optB88-vdW gives CoB in Pnma (shear strain of +1.5% between the [100] and [010] directions) (remark: doubtful: the average over energy may be far from the value at the Fermi level itself, and can even change the other way) a density of electronic states g(E) within roughly 0.2 eV on either side of the Fermi level of 0.203 states/eV per atom.
r2SCAN+rVV10 predicts that Pt4MgGa5 in Cm (uniaxial strain ε = +2% along [001]) has a density of electronic states g(E) within roughly 0.2 eV on either side of the Fermi level of 0.245 states/eV per atom.
AM05 gives Co2Pt7 in P-31m a density of electronic states g(E) within roughly 0.2 eV on either side of the Fermi level of 1.191 states/eV per atom, a spin polarization near the Fermi level of -36.88 % and a maximum atom-resolved spin moment of 2.012 μB.
DFT-r2SCAN gives TiW2Al5 in P4/mmm a density of electronic states g(E) within roughly 0.2 eV on either side of the Fermi level of 0.536 states/eV per atom.
SCAN+rVV10 predicts that HfNb4CN4 in R3m has a density of electronic states g(E) within roughly 0.2 eV on either side of the Fermi level of 0.382 states/eV per atom.
DFT-PBEsol predicts that MnCoSi in I4mm has a density of electronic states g(E) within roughly 0.2 eV on either side of the Fermi level of 0.642 states/eV per atom, a mean magnitude of the group velocity on the Fermi surface of 2.776 10⁵ m/s, a spin polarization near the Fermi level of 63.82 %, a modulus of rigidity (Hill average) of 104.1 GPa, an aggregate Young's modulus Y (VRH) of 271.9 GPa and an elastic stiffness coefficient c11 of 382.9 GPa.
DFT (LDA) predicts that LuGe in Cmcm has a density of electronic states g(E) within roughly 0.2 eV on either side of the Fermi level of 0.431 states/eV per atom and a mean magnitude of the group velocity on the Fermi surface of 5.231 10⁵ m/s.
DFT-r2SCAN predicts that Ir2AgZn5 in I4/mmm has a density of electronic states g(E) within roughly 0.2 eV on either side of the Fermi level of 0.351 states/eV per atom.
DFT-r2SCAN gives CdSbAs in P3m1 a density of electronic states g(E) within roughly 0.2 eV on either side of the Fermi level of 0.365 states/eV per atom, a modulus of rigidity (Hill average) of 22.79 GPa, an aggregate Young's modulus Y (VRH) of 59.04 GPa, an elastic stiffness coefficient c11 of 85.67 GPa, an elastic stiffness coefficient c12 of 23.64 GPa and an elastic stiffness coefficient c13 of 35.63 GPa.
DFT-r2SCAN gives CrTe2F in R-3m a density of electronic states g(E) within roughly 0.2 eV on either side of the Fermi level of 0.348 states/eV per atom, a mean magnitude of the group velocity on the Fermi surface of 3.842 10⁵ m/s, a spin polarization near the Fermi level of 65.05 % and a maximum atom-resolved spin moment of 3.316 μB.
TASK gives A15 Ta3Au in Pm-3n (uniaxial strain ε = +1.2% along [110]) a density of electronic states g(E) within roughly 0.2 eV on either side of the Fermi level of 1.200 states/eV per atom.
HSE12s predicts that LaZrPd6 in P4/mmm (+1.5% uniaxial strain along [100]) has a density of electronic states g(E) within roughly 0.2 eV on either side of the Fermi level of 0.168 states/eV per atom.
DFT-PBEsol predicts that La2Cu3ZnSn4 in P-4m2 ((001) biaxial strain, ε∥ = +1.5%, ε⊥ = 0) has a density of electronic states g(E) within roughly 0.2 eV on either side of the Fermi level of 0.284 states/eV per atom, an energy relative to the unstrained structure of 4.917 meV atom⁻¹ and a ⟨σ∥⟩ (tension positive) of 2.544 GPa.
DFT-r2SCAN predicts that ZrTaNi2Ge4 in P4mm (+1.2% shear strain between [001] and [100]) has a density of electronic states g(E) within roughly 0.2 eV on either side of the Fermi level of 0.745 states/eV per atom, an energy relative to the unstrained structure of 0.738 meV atom⁻¹ and a σ_shear of 1.290 GPa.
TM gives NbSn2Se6 in C2/m (under 1 GPa) a density of electronic states g(E) within roughly 0.2 eV on either side of the Fermi level of 0.228 states/eV per atom.
DFT-PBEsol gives Nb3MoRu2 in P4/mmm (+2% biaxial strain in the (001) plane, other dimensions held) a density of electronic states g(E) within roughly 0.2 eV on either side of the Fermi level of 0.822 states/eV per atom, an energy relative to the unstrained structure of 19.71 meV atom⁻¹ and a ⟨σ∥⟩ (tension positive) of 10.37 GPa.
SCAN predicts that PbTi2RuO6 in Fm-3m (under 8 GPa) (remark: doubtful: a missing or small moment may come from starting with too little spin, or none) has a density of electronic states g(E) within roughly 0.2 eV on either side of the Fermi level of 0.581 states/eV per atom and a maximum atom-resolved spin moment of 0.001 μB.
DFT-r2SCAN predicts that Rb2AgNiF6 in Fm-3m has a density of electronic states g(E) within roughly 0.2 eV on either side of the Fermi level of 0.140 states/eV per atom, a spin polarization near the Fermi level of 100 % and a maximum atom-resolved spin moment of 1.376 μB.
M11-L gives SrPd3Au2 in P6/mmm a density of electronic states g(E) within roughly 0.2 eV on either side of the Fermi level of 0.258 states/eV per atom.
DFT-PBEsol predicts that Mn4Co5 in I4/mmm (uniaxial strain ∥ [100]: +3.6%, transverse dimensions constant) has a density of electronic states g(E) within roughly 0.2 eV on either side of the Fermi level of 1.270 states/eV per atom, a spin polarization near the Fermi level of 23.02 %, a maximum atom-resolved spin moment of 2.556 μB, an energy relative to the unstrained structure of 8.810 meV atom⁻¹ and a tension-positive uniaxial stress of 7.302 GPa.
r2SCAN+D3(BJ) predicts that Zr3SSe3Te2 in P3m1 has a density of electronic states g(E) within roughly 0.2 eV on either side of the Fermi level of 0.181 states/eV per atom.
DFT-r2SCAN predicts that NbSn2 in P6422 has a density of electronic states g(E) within roughly 0.2 eV on either side of the Fermi level of 0.543 states/eV per atom and a total energy with respect to the Fddd structure of 37.34 meV atom⁻¹.
SCAN predicts that ZrMnGe in I4/mmm (uniaxial strain ε = +1.5% along [001]) has a density of electronic states g(E) within roughly 0.2 eV on either side of the Fermi level of 0.724 states/eV per atom, a spin polarization near the Fermi level of -31.17 % and a maximum atom-resolved spin moment of 2.703 μB.
DFT-r2SCAN gives CaCo5 in P6/mmm a density of electronic states g(E) within roughly 0.2 eV on either side of the Fermi level of 0.979 states/eV per atom, a spin polarization near the Fermi level of -77.89 % and a maximum atom-resolved spin moment of 1.895 μB.